Simulation summary

With DFT-r2SCAN, we obtain for LiMg2Mn2Te5 (C2, No. 5) a site magnetic moment (max.) of 4.27 Bohr magnetons, a volume magnetization μ_0M of 0.33 T, an absolute spin polarisation at the Fermi level of 100 % and a min(E_non-FM) − E_FM of 42 meV per magnetic atom.